Calculated properties

Q: What does r2SCAN+rVV10 give for a free-standing (101) slab of tetragonal (P42/nmc) Hf0.5Zr0.5O2 with 3 cation layers (indexed on a 3.6 × 3.6 × 5.2 Å cell, Hf and Zr in alternate planes, with 4 × (O replaced by 2 F) on each face per 45 Å² cell) (remark: not checked against measurements; the film left that phase as it relaxed, and what it became depends on the search; the phase may yet survive in DFT)?
A: The surface excess stress per side of the slab, parallel to the 7.16 Å cell axis (negative if compressive) is -1.24 N/m, the excess stress per surface transverse to the 7.16 Å cell edge (positive values tensile) is -1.26 N/m and the per-face excess shear stress magnitude along the 7.16 Å cell vector is 0.47 N/m.